Simulation summary

formula; case; functional; remark; result
H_i in the interface region of HfO2 on Ga-terminated GaAs(001); 5.4 Å into the GaAs from interface 2, the lower cation-terminated (001) face of GaAs against HfO2, bonded to 1 As + 1 Ga at charge +1, bonded to 1 Ga at charge -1; r2SCAN; "one site in one model; a metastable level in HSE06; its depth differs with its charge; the same calculation in HSE06 missed its lab check"; Et − Ev (0/-1), GaAs 0.31 eV
As vacancy close to the interface between Al2O3 and the As-terminated GaAs(001) surface; interface 1 (Al2O3 on the upper As-terminated GaAs(001) face), 0.7 Å into the GaAs; HISS; "one site in one model; the defect moves or rebonds away from this site; includes a wider rearrangement of the stack; the same calculation in HSE06 missed its lab check"; Et − Ev (+1/0), GaAs 0.19 eV